rhombohedral Zn₄CdSe₄Te (R3m), (112̄0)-oriented surface, film 6.1 angstroms in thickness
functional: DFT-HSE06
electron affinity: 3.47 eV

Mg2CuAs2O8 (P-1), (001) surface, 6.2 Å film
functional: DFT-HSE06
electron affinity: 4.95 eV

tetragonal BiSrLi (P4/nmm), (100)-oriented surface, film 12.0 angstroms in thickness
functional: DFT-HSE06
electron affinity: 2.97 eV

hexagonal CuKTe (P6₃/mmc), (112̄0)-oriented surface, film 8.8 angstroms in thickness
functional: DFT-PBEsol
electron affinity: 2.45 eV

PbLiCsSe₂, (001) film, thickness ≈ 10 Å, indices referred to the ordered cell, K substituted for the outermost Cs
functional: HSE12
electron affinity: 2.29 eV

CdSn4Te5 (I4), (110) surface, 20.9 Å film
functional: HSE12s
remark: doubtful: this k-mesh is coarse for a metal
electron affinity: 4.27 eV

monoclinic GaIn₅TeSe₅ (Cm), sheet, 1L
functional: DFT (LDA)
remark: doubtful
electron affinity: 4.59 eV

monoclinic HgK₂Cl₄ (C2/m), (010)-oriented surface, film 8.3 angstroms in thickness
functional: DFT-r2SCAN
electron affinity: 3.17 eV

orthorhombic InSc₂N₃ (Pmmn), (100)-oriented surface, film 9.6 angstroms in thickness
functional: r2SCAN+D3(BJ)+SOC
electron affinity: 3.64 eV

tetragonal AlIn₂As₂Sb (I4̄m2), (100)-oriented surface, film 10.8 angstroms in thickness
functional: DFT-r2SCAN
electron affinity: 4.07 eV

orthorhombic CaO₃ (Aea2), (010)-oriented surface, film 9.1 angstroms in thickness
functional: DFT-PBEsol
electron affinity: 2.42 eV

trigonal Cd₃MgSe₃Te (P3m1), (112̄0)-oriented surface, film 10.9 angstroms in thickness
functional: HISS
electron affinity: 3.77 eV

SnAt2, Al substituting for Sn in a sheet, 1 in 12
functional: DFT-PBEsol
electron affinity: 4.00 eV

PtSiS, (100) film, ≈9 Å thick, S → O substitution at the outermost S sites
functional: DFT-PBEsol
electron affinity: 4.96 eV

monoclinic Ba₄SbBr₅ (C2/m), (110)-oriented surface, film 4.7 angstroms in thickness
functional: DFT-HSE06
electron affinity: 2.61 eV

orthorhombic Ga₂PAs (Pca2₁), (100)-oriented surface, film 10.2 angstroms in thickness
functional: DFT-HSE06
electron affinity: 3.88 eV

orthorhombic Zn₂MgS₃ (Cmc2₁), (100)-oriented surface, film 17.4 angstroms in thickness
functional: TASK
electron affinity: 2.21 eV

tetragonal ZnCu₂Cl₄ (I4̄2m), (101)-oriented surface, film 4.7 angstroms in thickness
functional: SOGGA
electron affinity: 3.45 eV

BaNb2O6 (C2/m), (110) surface, 10.8 Å film
functional: DFT-PBEsol
electron affinity: 2.93 eV

tetragonal magnesium tin nitride (I4̄2d), (110)-oriented surface, film 6.8 angstroms in thickness
functional: TPSS
electron affinity: 4.14 eV

orthorhombic distrontium cerate (Pbam), (100)-oriented surface, film 12.1 angstroms in thickness
functional: r2SCAN+D3(BJ)
electron affinity: 2.75 eV

monoclinic ZnCsI₃ (C2/m), (110)-oriented surface, film 8.2 angstroms in thickness
functional: TASK
electron affinity: 1.51 eV

tetragonal ZnAcPO (P4/nmm), (100)-oriented surface, film 10.2 angstroms in thickness
functional: r2SCAN+D3(BJ)
electron affinity: 2.60 eV

FrCrSe2 (R3m), (11-20) surface, 7.7 Å film
functional: DFT-HSE06
electron affinity: 2.03 eV